Crystal, Case, Method, Remark, Reverse activation energy relative to the separately adsorbed products [eV]
elementary step HCHO* → HCO* + H* on CH2CHCHCH2-covered Ru(0001) with 2.0 preadsorbed CH2CHCHCH2 per nm², cell cross-section 1.02 nm^2, optB88-vdW//rev-vdW-DF2, the same calculation in rev-vdW-DF2 missed its lab check on clean surfaces' barriers; an adsorbed state may be short-lived, 0.63
the reaction HI* → H* + I* on Rh(111) precovered with 3.0 CH2CHCH2 per nm², 1.01 nm² cell, r2SCAN+rVV10//rev-vdW-DF2, the same calculation in rev-vdW-DF2 missed its lab check on clean surfaces' barriers; the saddle is mainly another motion than the bond's breaking; the slab's lower magnetic state isn't used, 2.43